First-principles data

compound  symmetry  system  functional  result
PbZn3TeSe3  Pm  -  HISS  lowest zone-center optical phonon frequency (negative if imaginary) 39.61 cm⁻¹
Ti3Pd5  P4/mmm  +0.8% biaxial strain in the (110) plane  PET-MAD-S 1.6 (machine-learned potential)  lowest zone-center optical phonon frequency (negative if imaginary) 59.41 cm⁻¹
GaAl3As4  P3m1  -  GFN1-xTB (tight binding)  lowest zone-center optical phonon frequency (negative if imaginary) 40.74 cm⁻¹
Ta2VGeSi5  C2  -  PET-OMat-S (machine-learned potential)  lowest zone-center optical phonon frequency (negative if imaginary) 114.3 cm⁻¹
Ta2WAl9  Fmmm  -  MACE-MPA-0 (machine-learned potential)  lowest zone-center optical phonon frequency (negative if imaginary) 70.86 cm⁻¹
Co3PtN  Pm-3m  -  SevenNet-0 (machine-learned potential)  lowest zone-center optical phonon frequency (negative if imaginary) 116.4 cm⁻¹
Sr2ZnGe3  Cm  -  DFT-PBEsol  lowest zone-center optical phonon frequency (negative if imaginary) 69.79 cm⁻¹
CsRbAl2S4  C2  -  DFT-PBEsol  lowest zone-center optical phonon frequency (negative if imaginary) 33.58 cm⁻¹; direction-averaged optical dielectric constant 3.584; long-wavelength refractive index n∞ averaged over polarisation directions 1.893